[HSE] an O vacancy with added H near the interface of orthorhombic HfO2(100) on amorphous SiO2, 0.3 Å into the orthorhombic HfO2 from interface 1 (remark: one site in one model; the passivant doesn't stay bonded at the defect; its depth differs with its charge; this method missed its lab check): Fermi contact coupling of 177Hf at the atom carrying the most spin, charge state +2 = 213.1 MHz